Computed values

- hexagonal La₂LuScO₆ [P6̄m2, #187], (112̄0)-oriented surface, 5.6 Å film: GGA-PBEsol electron affinity 1.71 eV